Calculated properties

## BiRhTi [F-43m]
MS2 results
E_form: -0.6 eV/atom